formula; symmetry; case; functional; computed band gap Eg [eV]
NbPtAl2; P4/mmm; +1.5% uniaxial strain along [001]; optB88-vdW; 0.0
GaAl₄P₄Bi; R3m; -; PBEsol+D3(BJ); 0.0